Compound & Space group & System & Method & Remark & Result \\
\hline
alpha-quartz SiO2 & - & Al-on-Si substitution complexed with a S-on-O substitution (Al_Si–S_O), lowest-energy structure taken separately for each charge & DD-r2SCAN & not checked against measurements & relaxation volume (charge 0) 23.5 Å³ \\
wurtzite AlN & - & Ce-on-Al substitution (Ce_Al), neutral defect, S = 1/2, directionally averaged & r2SCAN + T-matrix and Boltzmann transport & this method missed its lab check; leaves out scattering by the defect's spin or reorientation & threshold defect concentration (lowering the lattice thermal conductivity at 300 K by 10%) 1.5e+18 cm⁻³; threshold defect concentration (lowering the lattice thermal conductivity at 300 K by 50%) 3.5e+19 cm⁻³ \\
fluorinated wurtzite ZnO(10-10), with 11.9 F per nm² & - & surface Zn atom (bonded to F, and to C of the adsorbate; 0.4 Å above the adsorbate-free surface's top heavy atom) beside reacted GaMe3 (split into C2H6Ga (on F and O) and CH3 (on Zn)), coverage 0.75 per nm² & r2SCAN+rVV10 & the surface is metastable, as it has a lower form; other products may be lower & bond length Zn-F 1.82 Å; bond length Zn-C (to the adsorbate) 1.90 Å \\
hydroxylated (-111) face of monoclinic-phase HfO2 with singly coordinated OH at 2.3 nm⁻² and bridging OH at 2.3 nm⁻² & - & band of the O-H stretch of OH bonded to Hf (one mode per cell) at the reacting site before the step O-H* + SiH3(NSi2H6) → O-SiH3* + disilazane, supercell cross-section 1.3 nm² & r2SCAN+rVV10 & - & mean length of the stretching bonds 0.961 Å; Cartesian force constant between the bond's two atoms (along the bond) 49.7 eV/Å² \\
β-Si3N4(0001) with 6.0 NH2 and 6.0 NH per nm² & - & etch step (*N)SiF3 + H2S(g) → *NH + SiF3(SH)(g) (H2S breaking the last Si-N back bond; once the site has reacted with 2 HF; the site also has a dative bond), 1.50 nm² cell & r2SCAN+rVV10 & not checked against measurements; the reference surface relaxed to a lower form & adsorption energy before reaction (negative if bound) -0.37 eV \\
wurtzite GaN & P63mc & Ca-on-Ga substitution complexed with a Ga vacancy (Ca_Ga–V_Ga), total spin moment of 1 μB in the +1 charge state and 0 μB in the 0 charge state & HSE06 + one-dimensional multiphonon theory & the same atoms are lower as another defect; the carrier moves to other atoms on the way, and a lower barrier may exist; depends on where the coupling is taken; such values missed their lab check badly, and real capture can be far faster & direct multiphonon capture cross-section at 300 K (hole capture at charge 0) 2.6e-15 cm²; direct multiphonon capture cross-section at 150 K (hole capture at charge 0) 3e-15 cm²; direct multiphonon capture cross-section at 450 K (hole capture at charge 0) 2.8e-15 cm²; direct multiphonon capture coefficient at 300 K (hole capture at charge 0) 2.6e-08 cm³/s; activation energy of the capture cross-section near 300 K (hole capture at charge 0) 0.00 eV \\
a-In–Ga–Zn–O with cation ratio In:Ga:Zn = 1:2:1 & - & Ga atom (bonded to 4 O; 3.94 Å from the defect) at an O vacancy holding one H (charge -1; as H on metal; the missing O was bonded to 1 In, 1 Ga and 1 Zn; nearest metals Ga at 1.8 Å, Zn at 2.1 Å, In at 2.6 Å, Zn at 3.0 Å and Ga at 3.2 Å) & HSE06 on r2SCAN geometries & such values missed their lab check; a learned potential made the glass; it may ionize in a larger cell; metals trap two of the electrons, and in HSE06 such forms are almost never as stable as charge +1 & quadrupole coupling C_Q of ⁷¹Ga 20.1 MHz \\
4H-SiC & P63mc & vanadium-on-Si substitution complexed with a Si vacancy, hk configuration on Si sites, total magnetic moment 1 μ_B for q = 0 and 2 μ_B for q = -1 & DD-r2SCAN & the same atoms are lower as another defect; the spin is unsure; may be a broken-symmetry spin state; such values missed their lab check & emission width at 0 K (electron capture at charge 0) 0.33 eV; emission width at 0 K (hole capture at charge -1) 0.34 eV \\